Computed values

| Formula | Case | Functional | Ionization potential [eV] |
|---|---|---|---|
| ordered Zr0.5Ti0.5O2 | film, in (110) orientation,, about 7 Å thick ({100} on the underlying tetragonal axes) | HSEsol | 8.65 |